{"compound": "AlH2(CH2CHCH2)* on Al/Ni-terminated NiAl(110)", "method": "RPBE//rev-vdW-DF2", "remark": "the same calculation in rev-vdW-DF2 missed its lab check on binding energies", "harmonic free energy of adsorption at 10 Pa (200 °C) [eV]": 0.06, "harmonic free energy of adsorption at 10 Pa (300 °C) [eV]": 0.34, "harmonic free energy of adsorption at 10 Pa (400 °C) [eV]": 0.60}
{"compound": "a-InGaO (In:Ga = 1:1)", "system": "O atom (bonded to 3 In and 1 Ga; 2.66 Å from the defect) at interstitial H (charge +1; as a hydroxyl; nearest metals Ga at 2.4 Å, In at 2.7 Å, Ga at 2.8 Å, In at 2.9 Å and In at 3.1 Å)", "method": "r2SCAN", "remark": "such values missed their lab check; a learned potential made the glass; includes a lasting rearrangement of the glass", "quadrupole coupling C_Q of ¹⁷O [MHz]": 1.62, "field-gradient asymmetry η": 0.40}
{"compound": "clean (110) face of TiO2 in the rutile structure", "system": "surface Ti atom (bonded to 5 O, and to Cl of the adsorbate; 1.4 Å below the adsorbate-free surface's top heavy atom; one of 3 alike) beside the adsorbed product of the step HfCl4 → HfCl3* + Cl*, areal coverage of 0.87 per square nanometer", "method": "r2SCAN on r2SCAN+rVV10 geometries", "remark": "the product may have lower forms; less sure, as electrons probably drifted into a level that the hole pulls down", "Bader charge of Ti (with the core hole, counting its charge) [e]": 2.08}
{"compound": "HfSi", "space_group": "Pnma, orthorhombic", "system": "silicon self-interstitial", "method": "RPBE + transition-state theory with r2SCAN vibrations", "remark": "the same calculation in r2SCAN missed its lab check on diffusion in compounds", "log10 of the defect's own diffusion coefficient in cm²/s at 300 °C (along b)": -15.1}
{"compound": "a-SiO2 slab with 4.1 surface OH per nm²", "system": "reaction O-[C4H12NSi]* + Ta(NMe2)5 → O-Ta(NMe2)4* + [C4H12NSi]NMe2 (Ta(NMe2)5 = pentakis(dimethylamido)tantalum) at a full inhibitor layer of bis(dimethylamino)dimethylsilane (bound by SiMe2(NMe2)2 + H* → SiC4H12N* + C2H7N; 2.1 per nm²), less one molecule per cell,, in-plane cell area 1.45 nm², pressure of the gas 10 Pa", "method": "transition-state theory on r2SCAN+rVV10", "remark": "not checked against measurements; from a constrained structure, not a true saddle; one patch of a glass that a learned potential made; the reference layer relaxed to a lower form; the slab has a lower form; with estimated vibrations", "log10 of the net rate per site in s⁻¹, ignoring competing reactions (150 °C)": -13.5, "log10 of the net rate per site in s⁻¹, ignoring competing reactions (250 °C)": -11.2, "log10 of the net rate per site in s⁻¹, ignoring competing reactions (350 °C)": -9.6}
{"compound": "polar o-Hf0.5Zr0.5O2 with 25% of the cations replaced by Ce", "system": "zero stress, one Hf12Zr12Ce8O64 SQS supercell, coherent switching, oxygen moving across the cation planes, Pbcm pathway", "method": "LDA", "remark": "the same calculation in r2SCAN+rVV10 missed its lab check; real films switch at far lower fields", "intrinsic coercive field from the path's steepest slope (forward) [MV/cm]": 13.8, "intrinsic coercive field from the path's steepest slope (backward) [MV/cm]": 14.1}
{"compound": "single Pb atom on S-deficient freestanding monolayer 1H-NbS2, one S atom removed from the top surface", "system": "adatom arriving from the upper side, at its relaxed position", "method": "rev-vdW-DF2", "Bader charge of Pb [e]": 0.59, "Hirshfeld moment of Pb [μB]": 0.00, "net spin moment [μB]": 0, "shortest Pb-Nb distance [Å]": 3.25}
{"compound": "Si27C18O45H54 model of organosilicate glass (SiCOH) with a methyl-to-silicon ratio of 2:3", "system": "one H2O molecule, most stable location in one simulation box, center-to-nearest-atom distance in undisturbed glass: 1.96 Å, shortest contact: H···O 2.15 Å", "method": "r2SCAN on r2SCAN+rVV10 geometries", "remark": "not checked against measurements; the glass is a bond-switching model", "solution energy (from the free gas, negative if bound) [eV]": -0.33}
{"compound": "substrate-free film with 6 layers of cations cut parallel to (001) from a theta-phase Al2O3 crystal (C2/m)", "system": "orientation referred to a 11.8 Å × 2.9 Å × 5.6 Å cell, 2×1 periodic cell, after adsorption of 3 H2O per 34 Å² on each face", "method": "r2SCAN+rVV10", "remark": "not checked against measurements; some molecules are loosely bound and turn easily; sensitive to the arrangement of H", "change from the bulk in the spacing between cation layers 1 and 2 (counted from the face with the higher vacuum level) [%]": 0.2, "change from the bulk in the spacing between cation layers 2 and 3 (counted from the face with the higher vacuum level) [%]": 0.1, "change from the bulk in the spacing between cation layers 3 and 4 (counted from the face with the higher vacuum level) [%]": 0.0, "change from the bulk in the spacing between cation layers 4 and 5 (counted from the face with the higher vacuum level) [%]": 0.1, "change from the bulk in the spacing between cation layers 5 and 6 (counted from the face with the higher vacuum level) [%]": 0.2}
{"compound": "gas-phase reaction AlH2(CH2CHCH2) → AlH + CH3CHCH2", "method": "r2SCAN+rVV10//PBE0-D3(BJ)", "remark": "the same calculation in ωB97M-V missed its lab check", "reaction enthalpy at 298 K [kJ/mol]": 168.9}
{"compound": "amorphous HfO2 with 6.7 OH per nm²", "system": "N atom (bonded to H and 2 C; donating an H bond to O) of intact adsorbed imidazole, coverage 0.84 per nm²", "method": "HSE06 ΔSCF on r2SCAN+rVV10 geometries", "remark": "not checked against measurements; one small patch, and a learned potential made the glass", "core-level N 1s binding-energy shift (relative to N bonded to H and 2 C in gaseous imidazole) [eV]": -0.83}
{"compound": "adsorbed SiF2 on unpassivated Ge(100) with a p(2×2) buckled-dimer reconstruction", "system": "molecular adsorbate, areal density 0.78 nm⁻²", "method": "ωB97M-V//r2SCAN+rVV10", "remark": "the same calculation in r2SCAN+rVV10 missed its lab check", "adsorption energy (negative if bound) [eV]": -1.52}
{"compound": "bare TiN(100)", "system": "reaction Mo(MeCp)(CO)2(NO) → O* + C8H7MoNO2* (Mo(MeCp)(CO)2(NO) = dicarbonyl(methylcyclopentadienyl)(nitrosyl)molybdenum) at a full inhibitor layer of butanethiol (bound by BuSH → C4H9S* + ½ H2; 5.6 per nm²), less one molecule per cell,, 1.78 nm² cell, gas at 10 Pa", "method": "transition-state theory on optB88-vdW//r2SCAN+rVV10", "remark": "not checked against measurements; an unconfirmed saddle; the product can fall back, so it assumes a further step that takes 1 s; the reference layer relaxed to a lower form; with estimated vibrations", "log10 of the net rate per site in s⁻¹, ignoring competing reactions (150 °C)": -18.4, "log10 of the net rate per site in s⁻¹, ignoring competing reactions (250 °C)": -16.2, "log10 of the net rate per site in s⁻¹, ignoring competing reactions (350 °C)": -16.1}
{"compound": "one Mo atom on free-standing monolayer h-BN with a single B vacancy", "method": "r2SCAN+rVV10", "remark": "not checked against measurements; leaving the opening costs more", "barrier to pass through the sheet from where it lands [eV]": 2.22}
{"compound": "gas-phase reaction Al(CH3CH(CH2)CH3)2I → Al(CH3CH(CH2)CH3)I + CH3CH(CH2)CH3", "method": "r2SCAN-D4//PBE0-D3(BJ)", "remark": "not checked against measurements", "reaction enthalpy at 298 K [kJ/mol]": 293.5}
{"compound": "the reaction Al(CH2CHCH2)Cl* → AlCl* + CH2CHCH2* on Al/Co-terminated CoAl(110)", "method": "RPBE//rev-vdW-DF2", "remark": "this method puts whole depositions too far uphill", "reaction energy (each species adsorbed separately) [eV]": -0.30}
{"compound": "perovskite SrTiO3 with 1 Sc_Ti and 1 Nb_Ti substitutions in 8 formula units", "system": "0 K clamped monodomain response, lowest-energy atomic arrangement found, zero-stress geometry in P1, axes a_pc ≤ b_pc ≤ c_pc", "method": "r2SCAN+rVV10 with PBEsol's Born charges and ε∞", "remark": "this method missed its lab check; a very soft mode makes the permittivity uncertain along one axis; functionals disagree over twofold along one direction; functionals give different space groups; the cell is polar, so this may be a frozen ferroelectric's response; omits the quantum motion that keeps real SrTiO3 non-polar", "lowest principal static permittivity": 76.0, "middle principal static permittivity": 206, "highest principal static permittivity": 278}
{"compound": "breaking of the Si-O bond of Si(OH)2-O by H3PO4 under aqueous conditions in strained SiO2 modeled as the cyclic cluster Si(OH)2O(SiH2O)", "system": "3 additional explicit water molecules, 1 M etchant, associative mechanism", "method": "ωB97M-V/SMD//B3LYP-D4", "remark": "this method missed its lab check; in ωB97M-V/SMD it lies below a neighboring minimum, so is no barrier from that side; a structure keeps a stray imaginary mode", "Gibbs energy of the second transition state relative to the separated reactants (H transfer, 25 °C) [kJ/mol]": 9.0}
{"compound": "beta-Si3N4", "space_group": "P63/m, hexagonal", "system": "complex of phosphorus substituting for silicon and phosphorus substituting for silicon, charge -1, spin 1/2, about C1 symmetry, nucleus: N with 3 Si at 1.72 to 1.74 Å, 3.04 Å from the atom with the most spin", "method": "DD-PBE0 on HSE06 geometries", "remark": "this charge is never the stable one", "isotropic ¹⁴N hyperfine coupling a [MHz]": 4.56, "axial ¹⁴N hyperfine coupling b (A∥ = a + 2b) [MHz]": 1.75, "quadrupole coupling eQVzz/h of ¹⁴N [MHz]": -2.47, "net spin on the atom (in its Voronoi cell) [electrons]": 0.042}
{"compound": "gas-phase reaction LuF3 → LuF2 + F", "method": "a collision-limit estimate on PBE0-D3(BJ)", "remark": "not checked against measurements", "log10 of an upper bound on the high-pressure rate constant in s⁻¹ (200 °C)": -50.0, "log10 of an upper bound on the high-pressure rate constant in s⁻¹ (300 °C)": -38.3, "log10 of an upper bound on the high-pressure rate constant in s⁻¹ (400 °C)": -30.1}
{"compound": "the reaction Cu(hfac)2* → Cu(hfac)* + hfac* on Al-terminated θ-CuAl2(001) precovered with 3.8 C2H5 per nm²", "system": "1.83 nm² cell, hfac: hexafluoroacetylacetonate", "method": "rev-vdW-DF2", "remark": "the surface itself rearranges; further bonds break past the saddle", "Cu-O distance in the transition state (breaking bond) [Å]": 2.67, "magnitude of the transition state's imaginary frequency (rigid slab) [cm-1]": 55, "zero-point correction to the forward barrier [eV]": 0.02}
{"compound": "cleavage of the Si–C bond in SiF3-CH(SiH3)2 (model cluster for SiC or SiCO) by aqueous F⁻", "system": "3 additional explicit water molecules, 1 M etchant, associative mechanism", "method": "LC-ωPBE-D3(BJ)/SMD//B3LYP-D4", "remark": "this method missed its lab check; the change with temperature is unreliable", "log10 of the Eyring rate per bond in s⁻¹ (80 °C, 1 mol/L of etchant)": -5.5}
{"compound": "fourth intermediate in the aqueous cleavage of the Si-N bond of Si(NH2)2F-NH2 (a cluster model of silicon nitride) by HF with H3O⁺", "system": "3 further explicit waters, etchant at 1 mol/L, its parts already together, associative path; at this point: adduct", "method": "B3LYP-D4/C-PCM", "Si-N distance (bond to the leaving group) [Å]": 1.794, "Si-O distance (new bond) [Å]": 1.846, "angle between the new bond and the bond to the leaving group [degrees]": 88}
{"compound": "the Σ13 (31-40)[0001] symmetric tilt grain boundary in hcp Ti", "method": "PBEsol + Landauer transport", "remark": "the same calculation in r2SCAN missed its lab check; a lower structure may exist; its magnetic state is unsure", "specific resistance [fΩ m²]": 2.28, "mean electron reflection probability [%]": 58.9, "Landauer conductance per area [×10¹⁵ S/m²]": 0.2585}